Simulation summary

With G0W0@ωB97X-D3(BJ)//ωB97X-D3(BJ), we obtain for gaseous OsS2 (name: osmium disulfide) (remark: not checked against measurements) a binding energy of occupied level 7 (counted from the highest, with levels of like energy grouped) of 10.7 eV, a binding energy of occupied level 8 (counted from the highest, with levels of like energy grouped) of 11.4 eV, a binding energy of occupied level 9 (counted from the highest, with levels of like energy grouped) of 11.6 eV, a binding energy of occupied level 10 (counted from the highest, with levels of like energy grouped) of 11.8 eV, a binding energy of occupied level 11 (counted from the highest, with levels of like energy grouped) of 12.2 eV and a binding energy of occupied level 12 (counted from the highest, with levels of like energy grouped) of 12.2 eV. Calculations on gaseous TaF4(NCO) (name: tetrafluoro(isocyanato)tantalum) with G0W0@ωB97X-D3(BJ)//ωB97X-D3(BJ) (remark: not checked against measurements) yield a binding energy of occupied level 7 (counted from the highest, with levels of like energy grouped) of 17.2 eV, a binding energy of occupied level 8 (counted from the highest, with levels of like energy grouped) of 17.3 eV, a binding energy of occupied level 9 (counted from the highest, with levels of like energy grouped) of 17.4 eV, a binding energy of occupied level 10 (counted from the highest, with levels of like energy grouped) of 17.4 eV, a binding energy of occupied level 11 (counted from the highest, with levels of like energy grouped) of 17.8 eV and a binding energy of occupied level 12 (counted from the highest, with levels of like energy grouped) of 18.2 eV.